First-principles data

Compound & Space group & Case & Functional & Remark & Substitutional energy [eV] \\
\hline
CuP2 & P21/c & Zn substituting for Cu, 1 in 8 & LDA & doubtful: it includes the strain energy of another functional's geometry & 0.79 \\
ordered ReS1.5Se0.5 & Pm & Cl dopant on a Se site (Cl_Se), 1/4 substitution & LDA & doubtful: it includes the strain energy of another functional's geometry & 0.01 \\
In$_2$AlN$_3$ & P3m1 & germanium-for-aluminum substitution, 1 out of 4 & PBE & doubtful: it includes the strain energy of another functional's geometry & 2.75 \\
manganese monosulfide & R-3m & cadmium-for-manganese substitution, 1 out of 14 & PBE & - & 0.36 \\